Computed values

[Co(C6H8N3O2)(H2O)3]⁺(aq), octahedral, quartet, ligand bound by 1 amine N, 1 carboxyl O and 1 ring N, protonated at ring N; ligand, in any protonation state: L-histidinate by B3LYP-D4/C-PCM with no outer waters -> highest harmonic wavenumber 3833 cm-1
aqueous [Zr(C5H7O2)2(H2O)4]²⁺ ion, square antiprismatic, singlet, ligand bound by 4 carbonyl O; ligand, in any protonation state: acetylacetonate by B3LYP-D4/C-PCM with no outer waters -> highest harmonic wavenumber 3818 cm-1
uncharged aqueous species [Pt(C2H4NO2)2], square planar, singlet, ligand bound by 2 amine N and 2 carboxyl O; ligand, in any protonation state: glycinate by B3LYP-D4/C-PCM with no outer waters -> highest harmonic wavenumber 3519 cm-1
aqueous [WOF(OH)4]²⁻ ion, octahedral, S = 1/2 by B3LYP-D4/C-PCM with no outer waters -> highest harmonic wavenumber 3814 cm-1